{"compound": "Rh_4 on clean rutile TiO2(110)", "system": "unreacted with the surface", "method": "r2SCAN+rVV10", "remark": "this method missed its lab check; depends on the slab's thickness", "energy of the heaped or upright form less the flat-lying form [eV]": 0.17}
{"compound": "4H-SiC", "space_group": "P63mc", "system": "interstitial C next to interstitial C, 4H polytype, charge +1, spin 1/2, about Cs symmetry, nucleus: C with 2 C at 1.32 to 1.43 Å and 2 Si at 1.81 to 2.06 Å, part of the defect, 1.32 Å from the atom with the most spin", "method": "r2SCAN on HSE06 geometries", "remark": "in a test radical the isotropic part was over 25% off the all-electron value", "isotropic HFCC for ¹³C [MHz]": -13.8, "axial component b of the carbon-13 hyperfine tensor (A∥ = a + 2b) [MHz]": 17.6}
{"compound": "polar orthorhombic (Pca21) Hf0.5Zr0.5O2 with Te on 12.5% of the cation sites", "system": "stress-free, one quasi-random Hf14Zr14Te4O64 cell", "method": "GGA-PBEsol", "remark": "not checked against measurements", "ε∞ (mean)": 5.67}
{"compound": "Ru", "space_group": "P63/mmc", "system": "step along [0001] on the (10-10) surface, unreconstructed, terrace ending in a close pair of planes, one layer high, from the vicinal (6-1-50) surface with terraces 14.8 Å wide, second lowest-energy edge termination in PBEsol, whose least coordinated atom is Ru with 5 neighbours, for the Ru atom with 11 neighbours within 3.15 Å", "method": "GGA-PBEsol", "outward displacement from the bulk position normal to the vicinal surface [angstrom]": 0.00, "mean bond-length relaxation (d − d_bulk)/d_bulk [%]": -0.1, "centroid of the occupied d-projected DOS with respect to EF [eV]": -3.15}
{"compound": "oxygen vacancy in amorphous mixed In–Zn oxide, metal ratio In:Zn = 2:1", "system": "168-atom supercell, sample 6, EF at the CBM, referenced to ½O2", "method": "DD-PBE0", "remark": "a learned potential made the glass; not checked against measurements", "E_form (q = +2, most stable site) [eV]": 2.16, "E_form (q = 0, most stable site) [eV]": 2.30}
{"compound": "second transition state in the aqueous oxidation of the Si-Si bond of SiH-Si across the dimer of a nine-atom cage cut from Si(100) and capped with H (a cluster model of silicon) by HO2⁻", "system": "3 further explicit waters, etchant at 1 mol/L, multistep oxidation; at this point: Si-O forms, Si-Si breaks and O-O breaks", "method": "B3LYP-D4/C-PCM", "length of the Si–Si bond to the leaving group [angstrom]": 2.587, "imaginary frequency (absolute value) [cm-1]": 391, "r(Si–O, forming) [angstrom]": 2.605, "entering group–reaction centre–leaving group angle [deg]": 40}
{"compound": "Re (single atom) / free-standing pristine 1L 1H-MoSe2", "method": "RPBE on r2SCAN+rVV10 geometries", "remark": "not checked against measurements; a trap on the path costs more to leave", "through-sheet diffusion barrier from where the atom lands [eV]": 0.06}
{"compound": "H3PO4-assisted hydrolysis of the Si–N bond in the silicon nitride cluster model Si(NH2)3-NHSi(OH)3 in aqueous solution", "system": "explicit solvation by 3 further H2O, 1 mol dm⁻³ etchant, by an associative mechanism", "method": "r2SCAN-D4/SMD//B3LYP-D4", "remark": "this method missed its lab check; probably overstates the barrier, as another protonated group would leave first; another path, with a much lower barrier, may be taken instead; ωB97M-V's Si-N barriers are far below those from measured etch rates", "Δ‡G at 25 °C (greatest increase from the reactants or any preceding local minimum, counting those off the path) [kJ/mol]": 88.8, "log10(k_Eyring/s⁻¹) per bond at 25 °C with 1 mol/L etchant": -2.8}
{"compound": "cyclo[C(CH2CH3)(SiCl3)CHCHCHCH]* → cyclo[C(CH2CH3)(SiCl2)CHCHCHCH]* + Cl* on Ni-terminated δ-Ni2Si(100) (axes b < a < c)", "method": "harmonic transition-state theory on r2SCAN+rVV10//rev-vdW-DF2", "remark": "the same calculation in rev-vdW-DF2 missed its lab check on barriers", "log10 kf(200 °C) in s⁻¹": 3.8, "log10 kf(300 °C) in s⁻¹": 5.2, "log10 kf(400 °C) in s⁻¹": 6.2, "log10 of the reverse rate constant in s⁻¹ at 300 °C, per site at unit coverages": -7.0, "log10 of the reactive sticking coefficient at 300 °C": 0.0}
{"compound": "gaseous ZrBr3", "system": "name: zirconium tribromide", "method": "B2GP-PLYP-D3(BJ)//ωB97X-D3(BJ)", "remark": "not checked against measurements", "adiabatic ionisation potential (AIP) [eV]": 7.59, "vertical electron affinity EA_v [eV]": 1.26}
{"compound": "gaseous Mo(CO)4(N2)⁺", "system": "cation of: tetracarbonyl(dinitrogen)molybdenum", "method": "ωB97M-V//ωB97X-D3(BJ)", "lowest-energy spin multiplicity": 2}
{"compound": "amorphous HfO2 with 6.7 OH per nm²", "system": "intact adsorbed TaCl5, coverage 0.84 per nm²", "method": "r2SCAN on r2SCAN+rVV10 geometries", "remark": "one small patch, and a learned potential made the glass; a bond of the surface opens", "vacuum level (VL) shift due to the adsorbate, referenced to the adsorbate-free surface [eV]": 1.67}